Simulation summary

aqueous cleavage of the Si-O bond of Si(OH)3-OCH3 (a cluster model of deposited SiO2) by HF, extra explicit waters: 3, etchant: 1 M, mechanism: associative
functional: PBE0-D3(BJ)/SMD//B3LYP-D4
remark: this method missed its lab check
Gibbs free energy of association of the separated reactants into the reactant complex at 25 °C: 10.0 kJ/mol
ΔG_TS1 relative to the sum of the isolated reactants (Si–F bond making, T = 25 °C): 65.4 kJ/mol
relative free energy ΔG of the adduct IM1 at 25 °C (separated reactants taken as zero): 36.1 kJ/mol
Gibbs free energy change from the isolated reactants to the second transition state (involving 2 H transfers) at 25 °C: 41.6 kJ/mol
Gibbs free energy change from the separated reactants to the second intermediate, an adduct, at 25 °C: 21.3 kJ/mol
Gibbs free energy of TS3 (Si-O bond cleavage) relative to the separated reactants at 25 °C: 24.8 kJ/mol

the aqueous cleavage of the Ti-O bond of Ti(OH)2F-OTi(OH)3 (a cluster model of TiO2) by HCl, 3 further explicit waters, etchant at 1 mol/L, its parts already together, a path on which the metal first binds the new group
functional: ωB97M-V/SMD//B3LYP-D4
remark: this method missed its lab check; includes the metal's uptake of water; the metal may hold too few waters; forms with a further bridge, which can be much lower, were left out
Gibbs free energy of association of the separated reactants into the reactant complex at 25 °C: -20.4 kJ/mol
ΔG_TS1 relative to the sum of the isolated reactants (Ti–Cl bond making, T = 25 °C): 11.5 kJ/mol
relative free energy ΔG of IM1 at 25 °C (bond still intact, new ligand other than water at the metal centre, separated reactants taken as zero): -20.0 kJ/mol
Gibbs energy ΔG of transition state 2 (transfer of hydrogen) relative to the infinitely separated reactants at 25 °C: 1.4 kJ/mol
Gibbs free energy change at 25 °C from the separated reactants to the second intermediate, with the bond intact and a new non-water ligand on the metal center: -1.8 kJ/mol
Gibbs free energy of TS3 (Ti-O bond cleavage) relative to the separated reactants at 25 °C: 4.6 kJ/mol

aqueous cleavage of the Si-O bond of Si(OH)-O at a corner of the prism Si6O9, on the edge between its two triangles, whose other corners bear H (a cluster model of SiO2) by H3PO4, extra explicit waters: 3, etchant: 1 M, mechanism: associative
functional: PBE0-D3(BJ)/SMD//B3LYP-D4
remark: this method missed its lab check
Gibbs free energy of association of the separated reactants into the reactant complex at 25 °C: 10.1 kJ/mol
ΔG_TS1 relative to the sum of the isolated reactants (Si–O bond making, T = 25 °C): 54.0 kJ/mol
free energy of the adduct intermediate relative to the isolated reactants at 25 °C: 41.5 kJ/mol
free energy of the second transition state (Si–O bond breaking and 2 hydrogen transfers) with respect to the isolated reactants at 25 °C: 84.4 kJ/mol
relative Gibbs energy of the post-reaction complex (25 °C, separated reactants as zero): 14.8 kJ/mol

cleavage of the V–O bond by H3PO4 in water for the VO(OH)2-OVO(OH)2 cluster model of V2O5, 3 additional explicit water molecules, 1 M etchant, pathway in which the metal first binds the incoming group
functional: r2SCAN-D4/SMD//B3LYP-D4
remark: this method missed its lab check; includes the metal's uptake of water; the metal may hold too few waters; forms with a further bridge, which can be much lower, were left out
Gibbs free energy of association of the separated reactants into the reactant complex at 25 °C: 17.2 kJ/mol
ΔG_TS1 relative to the sum of the isolated reactants (V–O bond making, T = 25 °C): 38.5 kJ/mol
relative free energy ΔG of IM1 at 25 °C (bond still intact, new ligand other than water at the metal centre, separated reactants taken as zero): -7.6 kJ/mol
Gibbs free energy change at 25 °C from the separated reactants to the second intermediate, with the bond intact and a new non-water ligand on the metal center: 36.1 kJ/mol
Gibbs free energy of TS3 (V-O bond cleavage) relative to the separated reactants at 25 °C: 44.2 kJ/mol
relative Gibbs energy of the post-reaction complex (25 °C, separated reactants as zero): 18.0 kJ/mol